Calculated properties

| Formula | Theory | Remark | ΔE_f (vs. CH4(g), H2O(g), H2(g)) [eV] |
|---|---|---|---|
| CH3C(CH)OH on Ru(10-15) | r2SCAN+rVV10//rev-vdW-DF2 | the same calculation in rev-vdW-DF2 missed its lab check | 2.02 |